DFT results

formula & system & method & remark & ⁷¹Ga quadrupole coupling constant (C_Q) [MHz] \\
\hline
amorphous oxide with a metal composition of In:Ga:Zn = 1:2:1 & Ga atom (bonded to 4 O; 3.92 Å from the defect) at interstitial H (charge +1; as a hydroxyl; nearest metals Ga at 2.3 Å, Ga at 2.4 Å, In at 2.8 Å, Ga at 2.9 Å and In at 3.0 Å) & HSE06 on r2SCAN geometries & such values missed their lab check; a learned potential made the glass; includes a lasting rearrangement of the glass & -13.2 \\